the gas-phase abstraction Cu(P(CH3)3)Cp + Cl → Cu(P(CH2)(CH3)2)Cp + HCl by PBE0-D3(BJ)//ωB97X-D3(BJ) (remark: the same calculation in ωB97M-V missed its lab check on activation energies; the saddle lies below the separated products) → Δ‡H at 298 K (doublet PES, referenced to separated reactants) -60.0 kJ mol⁻¹